When ReO2(O2)(OH)(H2O) + H2O2 = ReO3(HO2)(H2O2)(H2O) (aqueous) (ligand, in any protonation state: peroxide) is calculated with PBE0-D3(BJ)/SMD//B3LYP-D4 with no outer waters (remark: not checked against measurements, and ωB97M-V/SMD's mean absolute error on binding constants is 8.1 log units), the decimal logarithm of the equilibrium constant K at 25 °C is -3.5.
When the reaction Si-N + HF → Si-F + H-N of one molecule with one Si-N bond in Si2N2O in non-crystalline form (one site picked for a low-lying TS, d(Si–N) = 1.63 Å, ∠Si–N–Si = 126°, attacked Si bound to 3 N + 1 O, leaving N to 2 Si) is calculated with r²SCAN on r²SCAN+rVV10 geometries (remark: the same calculation in r2SCAN+rVV10 missed its lab check on reaction energies; a learned potential made the glass; the molecule splits at another bond first; the attacked bond doesn't fully break), the net reaction energy E_rxn (reference: molecule in vacuum and empty glass matrix, negative values favorable) is -0.71 eV.